Calculations on Mg2AgGaSe4 [#121] with r²SCAN+rVV10 yield an onset of strong absorption (10 per μm) of 2.989 eV, a reflectance at 589 nm of 21.40 %, a refractive index at 589 nm of 2.719, an extinction coefficient at 589 nm of 0.089, a refractive index at 193 nm of 2.489 and an extinction coefficient at 193 nm of 1.651.